{"formula": "Sc6Al2O", "sg": "P-3m1, trigonal", "xc": "r2SCAN", "ρ [g cm⁻³]": 3.28, "formation energy ΔEcp relative to the most competing phases [meV/atom]": 4, "cohesive energy Ec [eV per atom]": 4.80, "DOS at EF [per eV per atom]": 0.62}
{"formula": "Na2AgAlP2", "sg": "Cmce", "xc": "r2SCAN+rVV10", "net magnetic moment μ [μB per atom]": 0.00}
{"formula": "Sr7Mn4O15(100) surface", "sg": "P21/c, monoclinic", "xc": "r2SCAN", "surface energy per unit area [J/m2]": 0.98}
{"formula": "Li4Ni2Si3O10", "sg": "C2/c, monoclinic", "xc": "r2SCAN+U", "formation energy [eV per atom]": -2.48}
{"formula": "La3SbO", "sg": "Pm-3m", "xc": "r2SCAN+rVV10", "remark": "metallic, and in good metals electrons carry most of the heat", "average sound velocity vm [km/s]": 2.30, "fastest elastic wave speed in any crystal direction [km/s]": 4.20, "slowest speed of sound in any crystal direction [km/s]": 1.96, "acoustic impedance Z (polycrystal) [MRayl]": 30.0, "Cahill minimum thermal conductivity κ_min at room temperature [W/mK]": 0.51}
{"formula": "KAsO2NH", "sg": "R-3, rhombohedral", "xc": "HSE06", "calculated bandgap [eV]": 5.71}
{"formula": "fluorite-type CoSi2", "sg": "Fm-3m, cubic", "case": "Ge interstitial (Ge_{i})", "xc": "r2SCAN", "remark": "with one Co atom pushed out of its site, with the framework broken", "Eb of one added Ge atom [eV]": -2.09}
{"formula": "TiWTc2(210) surface", "sg": "Fm-3m, cubic", "xc": "r2SCAN", "surface energy per unit area [J/m2]": 3.54}